DFT results

r2SCAN gives InSbTeSe₂ (R3m) a bulk modulus of 25 GPa. r²SCAN+rVV10 gives AcBi₂ (P1̄) a bulk modulus of 48 GPa. r²SCAN+rVV10 gives MgBeSe₂ (I4̄2d) a bulk modulus of 64 GPa. r²SCAN+rVV10 gives AgHg₂AlTe₄ (Pc) a bulk modulus of 45 GPa. r2SCAN predicts that Cd₃Ga₂Si₂As₂P₂S₄ (Pc) has a bulk modulus of 48 GPa. r2SCAN gives FeCoBe (I4mm) a bulk modulus of 163 GPa. r2SCAN gives KGaO₂ (potassium metagallate) (Pna2₁) a bulk modulus of 69 GPa. r2SCAN predicts that Be2B2O5 (Pbcn) has a bulk modulus of 181 GPa. r²SCAN+rVV10 gives Ga₂Te₅ (digallium pentatelluride) (Pnnm) a bulk modulus of 26 GPa. r2SCAN gives BiScCl6 (P-31c) a bulk modulus of 9 GPa. r²SCAN+U gives NiIn₂O₄ (P4₁22) a bulk modulus of 169 GPa. r2SCAN gives ZnAlIrO₄ (Imma) a bulk modulus of 203 GPa. r2SCAN gives ZnGaRhO4 (Imma) a bulk modulus of 198 GPa. r2SCAN gives Cu₂ZnTiS₄ (I4̄) a bulk modulus of 84 GPa. r²SCAN+U predicts that CuCdO₂ (P4/mmm) has a bulk modulus of 154 GPa. r2SCAN gives Ga₂GeO₅ (P2/m) a bulk modulus of 186 GPa. r²SCAN+U predicts that RaCr2VO6 (Cmc21) has a bulk modulus of 105 GPa. r²SCAN+rVV10 predicts that NaSc₂PS₂ (R3̄m) has a bulk modulus of 68 GPa. PBEsol predicts that Sr₂C₃ (I4̄3d) has a bulk modulus of 61 GPa. r2SCAN predicts that ZrBeP2 (I-42d) has a bulk modulus of 75 GPa. r2SCAN predicts that Pd₆PbSn (P4/mmm) has a bulk modulus of 155 GPa. r²SCAN+rVV10 predicts that InW₂O₆ (Fm3̄m) has a bulk modulus of 241 GPa. r2SCAN gives ordered ZnSe₀.₅S₀.₅ (R3m) a bulk modulus of 71 GPa. r2SCAN gives CsPuO4 (P21/c) a bulk modulus of 40 GPa. r²SCAN+U gives CuPdO₂ (P4₂/mmc) a bulk modulus of 171 GPa. r²SCAN+rVV10 gives InSnS₂ (P4/mmm) a bulk modulus of 64 GPa. r2SCAN gives NiGaO₂ (P2₁/m) a bulk modulus of 171 GPa. r2SCAN gives Lu₂Cu₄O₅ (P2₁/m) a bulk modulus of 125 GPa. PBEsol gives W₄Mo₂O₁₅F₃ (P3̄m1) a bulk modulus of 181 GPa. r2SCAN predicts that Ti₃Bi (Pm3̄n) has a bulk modulus of 109 GPa. r²SCAN+U gives NdCu3Al4O12 (Im-3) a bulk modulus of 229 GPa. r2SCAN gives BaLaY₃Si₃O₁₃ (P3̄) a bulk modulus of 131 GPa.